Calculated properties

crystal; case; functional; remark; result
Si(100)-2×1:H, with a single H on every dimer atom; reaction Si-H* + HfI4 → Si-I* + HfHI3, A = 1.18 nm² per cell; rev-vdW-DF2//r2SCAN+rVV10; r2SCAN+rVV10 missed its lab check on barriers; "activation barrier from the adsorbed state 0.98 eV; transition-state level, with the zero of energy at the separated reactants 0.52 eV"
OH-covered SiO2 (101) surface (α-cristobalite model) with 4.9 (Si-O)3Si-OH groups per nm²; "etch step (*O)SiF3 + HF(g) → *OH + SiF4(g) (HF breaking the last Si-O back bond, with a neighbouring group of the surface as the proton's relay; once the site has reacted with 2 HF), surface area of 1.63 nm² per cell"; HSE06-D3(BJ)//r2SCAN+rVV10; r2SCAN+rVV10 missed its lab check on barriers; "activation energy from the adsorbed state 1.78 eV; relative energy of the transition state, with the separated reactants as zero 1.12 eV; reverse activation barrier relative to the adsorbed products 1.53 eV"